Simulation summary

Q: What does RPBE//rev-vdW-DF2 give for the reaction Al(CH3CH(CH2)CH3)(Me-amd)* → Al(CH3CH(CH2)CH3)* + Me-amd* on Al-terminated NiAl(100) (Me-amd: N,N'-dimethylacetamidinate) (remark: DFT didn't follow the whole path)?
A: The Ea from the adsorbed reactant is 0.74 eV.

Task: estimate the rev-vdW-DF2 result for solid Cu2(C10H19N2)2 (C10H19N2 has SMILES CC(C)(C)N=C1CCC(C)(C)[N-]1) (2 formula units per primitive cell of the P21/c molecular crystal) (remark: this method missed its lab check on differences between like compounds; melting and decomposition are ignored; this method overstates metal-organics' vapor pressures, on average over tenfold; this functional's sublimation energies depend on the pseudopotentials).
Answer: decimal logarithm of the saturated vapour pressure in Pa at 200 °C 0.6

Task: estimate the r2SCAN on r2SCAN+rVV10 geometries result for a C atom (in a molecule with no bond to the surface; bonded to 2 H and 2 C; one of 2 alike) of intact adsorbed BuOH on low-cristobalite SiO2 (101) facet carrying trimethylsilyloxy groups at 2.4/nm² and OH at 2.4/nm² (coverage = 0.61/nm2) (remark: one of several forms of this termination).
Answer: Bader charge on C in the ground state 0.05 e, q_Bader(C) with the core hole (hole charge included) -1.08 e, increase in the adsorbate's Bader electron population with the core hole (an overestimate of the charge transfer) 0.07 and initial-state C 1s CLS range over like atoms (max − min) 0.21 eV

Q: What does PBEsol on HSE06 geometries give for the Ni_i defect in corundum (Al2O3) (defect charge +1, electron spin 1/2, point symmetry close to Ci)?
A: The spin population summed over all Al atoms is -0.01 electrons, the spin population summed over all Ni atoms is 0.84 electrons and the spin population summed over all O atoms is 0.17 electrons.

Task: estimate the optB88-vdW//rev-vdW-DF2 result for the reaction CO* → C* + O* on Mo(110) precovered with 2.3 acac per nm² (1.75 nm² cell, acac: acetylacetonate) (remark: not checked against measurements; the layer has a lower arrangement that the search missed).
Answer: surface reaction energy ΔE, each adsorbate in its own cell -1.74 eV

Task: estimate the transition-state theory on rev-vdW-DF2 with r2SCAN+rVV10's prefactor result for atomic Ge on a single PtS2 sheet (1T polytype, isolated adatom) (remark: the same calculation in r2SCAN+rVV10 missed its lab check on barriers; only a scale, as the barrier is under 3 kT).
Answer: Γ_hop per path in the easiest direction at 250 °C 1.6e+11 s⁻¹ and Γ_hop per path in the easiest direction at 400 °C 2.9e+11 s⁻¹

Q: What does rev-vdW-DF2 give for SiH3N(CH3)2 adsorbed on a MnP-type RhSi(011) slab (axes b < a < c), Si-terminated and precovered with 10.1 F per nm² (slab cell with a surface area of 1.58 nm²) (remark: this method missed its lab check on clean surfaces; the surface itself rearranges; the layer rearranges into a lower form than its reference; it may split as it lands; an adsorbed state may be short-lived; the layer has a lower arrangement that the search missed; may include a further rebuilding of the surface; it binds differently on the clean surface)?
A: The E_ads − E_ads(clean surface), positive if weaker is 0.80 eV.

Task: estimate the r2SCAN on HSE06 geometries result for the Fe_Ge defect in Ge (at the measured lattice, charge -2, spin 2, about D2d symmetry, nucleus: Fe with 4 Ge at 2.40 Å, part of the defect and with the most spin).
Answer: local spin population from Voronoi analysis 3.336 electrons

Q: What does r2SCAN+rVV10 give for a free-standing (001) slab of tetragonal (P42/nmc) ZrO2 with 2 cation layers (indexed in a 3.6 × 3.6 × 5.2 Å basis, double-sided H2O adsorption, 2 per side per 26 Å² cell) (remark: not checked against measurements; it may have no barrier to the lower form; sensitive to the arrangement of H; only metastable)?
A: The layer-averaged cation Bader charge (cation layer 1, numbered from the side with the higher vacuum level) is 2.71 e and the layer-averaged cation Bader charge (cation layer 2, numbered from the side with the higher vacuum level) is 2.68 e.

Task: estimate the RPBE//r2SCAN+rVV10 result for the removal of one surface atom as NH3(g) on GaN(10-10) terminated by one NH2 per top Ga and one H per top N, loaded with 8.1 HCl/nm² (0.99 nm² slab cell) (remark: not checked against measurements; an upper bound).
Answer: E_removal (easiest site found, any ligands from the surface) 0.09 eV

Q: What does PBEsol on HSE06 geometries give for the Cu_Si defect in beta-SiC (3C polytype, charge +1, spin 1, about C3v symmetry, nucleus: C with 4 Si at 1.88 to 1.89 Å, 4.76 Å from the atom with the most spin, mean of 6 alike)?
A: The isotropic ¹³C hyperfine coupling constant is 4.86 MHz, the anisotropic ¹³C HFC A_aniso (A∥ = A_iso + 2A_aniso) is 2.20 MHz and the local spin population from Voronoi analysis is 0.040 electrons.

Task: estimate the DD-PBE0 result for a N2 molecule at an interstitial site in amorphous InGaZnO with an In:Ga:Zn ratio of 1:4:1 (averaged over void-adjacent sites) (remark: a learned potential made the glass; not checked against measurements; a lower hop is often missed; one hop doesn't show how mobile it is; the sites that gave a value needn't be typical).
Answer: lowest activation barrier ΔE‡ for single-step N2 migration (charge 0) 1.92 eV

Q: What does r2SCAN + T-matrix and Boltzmann transport give for the Mg_i defect in InAs (defect charge +2, carrier-phonon scattering not included) (remark: this method missed its lab check on dopants that give free carriers; the defect's scattering is probably a little low; the host's gap nearly or wholly closes in this functional)?
A: The defect concentration for a 10% reduction in lattice thermal conductivity at 300 K is 1.8e+19 per cm³ and the defect concentration for a 50% reduction in lattice thermal conductivity at 300 K is 3.6e+20 per cm³.

Task: estimate the binary-encounter-Bethe (BEB) theory on G0W0 levels//ωB97X-D3(BJ) result for gaseous NsBu2 (name: di-sec-butylaminyl radical) (remark: not checked against measurements).
Answer: electron-impact ionization rate constant (Maxwellian EEDF, Te = 2 eV) 4.6e-16 m³/s, electron-impact ionization rate constant (Maxwellian EEDF, Te = 3 eV) 4.2e-15 m³/s, electron-impact ionization rate constant (Maxwellian EEDF, Te = 5 eV) 3e-14 m³/s and electron-impact ionization rate constant (Maxwellian EEDF, Te = 10 eV) 1.7e-13 m³/s

Q: What does HSE06 hybrid DFT give for S_N-V_N in AlN (charge -1, spin 1/2, about C1 symmetry, nucleus: Al with 4 N at 1.86 to 1.90 Å, 6.07 Å from the atom with the most spin)?
A: The aluminum-27 nuclear quadrupole coupling eQV_zz/h is -4.27 MHz, the EFG asymmetry parameter η is 0.16, the local spin population from Voronoi analysis is 0.008 electrons, the spin-up minus spin-down s occupation in the atom's PAW sphere is 0.003 electrons and the local p-channel spin population (PAW-sphere projection) is 0.004 electrons.

Task: estimate the r2SCAN+rVV10 result for silicon replacing hafnium paired with a vacancy of oxygen at the 180-degree domain wall on (100) in polar orthorhombic (Pca21) Hf0.5Zr0.5O2 (tetragonal pattern inverted, polar layers in registry, alternating cation planes along c, charge state 0, defect components at fractional (0, 0, 0) and (0.25, -0.25, 0.25) of the non-polar parent, O site with 3-fold coordination, 51 Å² of wall area per defect, wall motion with oxygen crossing the cation plane) (remark: not checked against measurements; the defect partly reverses its neighbours; the wall slides freely from some places; an upper bound).
Answer: highest overall energy barrier for domain-wall motion past the defect in the easier direction 1.131 eV and highest overall energy barrier for domain-wall motion past the defect in the harder direction 1.302 eV

Q: What does ωB97M-V/C-PCM//B3LYP-D4 give for Hf–O rupture in Hf(OH)3–OAl(OH)2(H2O) by HF2⁻ in aqueous medium (cluster model, doped or mixed HfO2) (3 added explicit waters, c(etchant) = 1 mol/L, via initial addition of the new group to the metal) (remark: this method missed its lab check; the metal has fewer neighbors than in many solids, so may react far more easily than its film; the metal may hold too few waters; ωB97M-V's barriers on metals are below measured ones; forms with a further bridge, which can be much lower, were left out)?
A: The Gibbs free energy of activation ΔG‡ at 25 °C for the greatest climb from the reactants or any previously reached minimum is 40.7 kJ mol⁻¹ and the log10 of the reaction rate per bond in 1/s from the Eyring equation at 25 °C with 1 M etchant is 5.7.

Task: estimate the HSE06 + a hydrogenic model with r2SCAN's band mass result for the Be_In defect in InSb (remark: an unsure finite-size correction; spin-orbit coupling matters here, and is left out; this method missed its lab check).
Answer: charge-state transition level (0/−1) referenced to the VBM 0.02 eV and charge-state transition level (0/−1) under the CBM 0.35 eV

Task: estimate the rev-vdW-DF2 result for cyclo[CH(SiI)CHCHCHCH] adsorbed on a Si/Ti-terminated C54-TiSi2(131) slab (axes a < b < c).
Answer: net charge of the adsorbed species by Bader analysis -1.47 e, ΔΦ_ads at an area of 1.11 nm² per adsorbate -0.19 eV and wavenumber of the stiffest harmonic adsorbate mode 3120 1/cm

Task: estimate the rev-vdW-DF2 result for the elementary step Si3H8* → SiH3SiH2SiH2* + H* on the Co/Si-terminated CoSi(100) surface precovered by 1.3 iPr-amd nm⁻² (1.56 nm² cell, iPr-amd: N,N'-diisopropylacetamidinate) (remark: this method missed its lab check on clean surfaces' barriers; no saddle, as the path falls straight to the products).
Answer: peak energy of the proposed pathway relative to the adsorbed products at infinite separation 0.19 eV and maximum energy along the proposed reaction path, relative to the gas-phase reactant -2.96 eV

Q: What does r2SCAN meta-GGA give for an O atom (neighbours Ga at 1.83 Å (which has 4 O), Ga at 1.87 Å (4 O), In at 2.20 Å (6 O); 3.54 Å from the defect) at interstitial H (charge -1; as H on metal; nearest metals Zn at 1.6 Å, Zn at 1.8 Å, In at 2.6 Å, Ga at 3.1 Å and Ga at 3.4 Å) in amorphous In-Ga-Zn oxide (In:Ga:Zn = 2:3:1) (remark: such values missed their lab check; a learned potential made the glass; usually not the lowest form at this charge; includes a lasting rearrangement of the glass)?
A: The ¹⁷O C_Q is 4.11 MHz and the EFG asymmetry parameter η is 0.85.

Q: What does DFT (PBEsol) give for an NbOI2-type monolayer of TaOClI (Cl above, I below) (in a form with no polar shift, on its own relaxed lattice) (remark: not checked against measurements; it has no polar well)?
A: The relative energy vs. the polar state is 0.0 meV per 8-atom cell.

Task: estimate the HSE06 hybrid DFT result for the As_O defect in bixbyite In2O3 (Ia-3) (charge +2, spin 1/2, about C1 symmetry, nucleus: O with 4 In at 2.12 to 2.25 Å, 2.95 Å from the atom with the most spin) (remark: this charge is never the stable one).
Answer: isotropic ¹⁷O HFCC -17.6 MHz, ¹⁷O anisotropic HFCC A_aniso (A∥ = A_iso + 2A_aniso) -9.06 MHz, ¹⁷O CQ 2.04 MHz, EFG asymmetry parameter η 0.56, local spin population from Voronoi analysis 0.056 electrons and spin-up minus spin-down s occupation in the atom's PAW sphere 0.002 electrons

Q: What does CCSD(T)//ωB97X-D3(BJ) give for the gas-phase ligand exchange TiH(CH3)Cl2 + SiH4 → TiH2(CH3)Cl + SiH3Cl (remark: not checked against measurements)?
A: The 298 K reaction enthalpy is 128.0 kJ mol⁻¹.

Task: estimate the vdW-DF2 result for SiH2Cl2 adsorbed on bare Cu(110) (coverage 0.93 per nm², intact) (remark: at best metastable, as a reacted form is lower in r2SCAN+rVV10).
Answer: minimum H-Cu distance between adsorbate H and surface Cu 1.71 Å

Q: What does HSE06 hybrid DFT give for an O atom (bonded to 3 Hf at 1.97 to 2.66 Å; 2.8 Å from the defect's centre; 2.5 Å into the amorphous HfO2 from the SiO2/HfO2 interface nearest the channel's upper face) at an O vacancy (charge 0; 2.9 Å into the amorphous HfO2 from the SiO2/HfO2 interface nearest the channel's upper face) in a stack of Si(110)/SiO2/HfO2 stack (remark: one small model of the interface)?
A: The O IAO charge (ground state) is -0.78 e.

Task: estimate the r2SCAN+rVV10//rev-vdW-DF2 result for RhO(EtCp) adsorbed on Rh(100) (remark: the same calculation in rev-vdW-DF2 missed its lab check; a bond is so stretched that an adsorbate may be little more than its pieces).
Answer: formation energy referenced to solid Rh and gas-phase CH4, H2O and H2 6.15 eV

Q: What does rev-vdW-DF2 give for SiH2I2 adsorbed on Si-terminated TaSi2(10-12) precovered with 7.9 CH3O per nm² (1.53 nm² cell) (remark: the surface itself rearranges; the layer rearranges into a lower form than its reference; an adsorbed state may be short-lived; it may split as it lands; the layer has a lower arrangement that the search missed; the search may have missed a lower arrangement of the layer; may include a further rebuilding of the surface)?
A: The maximum I-Si bond length within the adsorbate is 2.46 Å and the d(Si–H) in the adsorbate is 1.49 Å.

Task: estimate the r2SCAN with semicore states result for an In atom (bonded to 6 O at 2.13 to 2.24 Å) in amorphous 4:1:1 indium-gallium-zinc oxide (pristine structure from quench run 6) (remark: such values missed their lab check, which had only other elements; a learned potential made the glass).
Answer: ¹¹⁵In quadrupolar coupling constant C_Q 189 MHz

Task: estimate the rev-vdW-DF2 result for an AA-stacked parallel bilayer of GaSe (AbbA AbbA) (under 8 GPa of vertical compressive stress, atomic planes lettered upward, capitals mark anions) (remark: not checked against measurements; sensitive to the choice of valence shells).
Answer: energy (enthalpy) relative to AbbA BccB stacking 470.51 meV per unit cell and perpendicular distance between facing atomic planes of neighbouring layers 3.209 Å

Q: What does r2SCAN meta-GGA give for an In atom (neighbours O at 2.13, 2.17 and 2.17 Å; H at 2.04 Å; nearest metal Ga at 3.35 Å; 2.04 Å from the defect) with the most spin in its sphere at an O vacancy holding one H (charge 0; as H on metal; the missing O was bonded to 4 In; nearest metals In at 2.2 Å, In at 2.3 Å, In at 2.6 Å, In at 2.7 Å and Ga at 3.6 Å) in amorphous InGaZnO4 of low density (5.53 g/cm³) (remark: not checked against measurements; a learned potential made the glass; this method's Ga and In couplings were 30 to 70% too small in two measured radicals; the isotropic part lacks core polarization; this form is never the stable one in HSE06)?
A: The A_iso(¹¹⁵In) is 6377 MHz, the smallest-magnitude principal value of the ¹¹⁵In hyperfine tensor is 6301 MHz, the A_mid(¹¹⁵In) (hyperfine principal value of intermediate magnitude) is 6306 MHz and the principal ¹¹⁵In hyperfine coupling constant of greatest magnitude is 6524 MHz.

Q: What does DD-r2SCAN give for S on O's site next to a vacancy of O in β-Ga2O3 (C2/m) (on the O site with 3 Ga neighbours at a mean 1.91 Å and the O site with 4 Ga neighbours at a mean 2.01 Å, net spin 0 μB at charge +2 and 1 μB at charge +1, in a metastable form at charge +1) (remark: one charge is never the lowest (negative U); from an extrapolated curve; such barriers missed their lab check, and real ones can be far lower)?
A: The classical activation energy for electron capture at charge +2, from the CC diagram is 0.01 eV and the Marcus-theory energy barrier to electron capture, initial charge +2 is 0.03 eV.